The reaction Ru(C6H6)(chd) → Ru(chd)* + C6H6* (Ru(C6H6)(chd) = (benzene)(1,3-cyclohexadiene)ruthenium) at a full inhibitor layer of acetic acid (bound by AcOH → C2H3O2* + ½ H2; 5.6 per nm²) on bare TiN(100) surface (lateral cell area: 1.78 nm²) was studied in optB88-vdW//r2SCAN+rVV10 (remark: not checked against measurements; from a constrained structure, not a true saddle), where its energy of the transition state with respect to the separated reactants equals 5.40 eV, its surface reaction barrier starting from the adsorbed state equals 6.09 eV and its TS energy on the inhibited surface relative to that on the uninhibited surface, each at its best site equals 6.39 eV.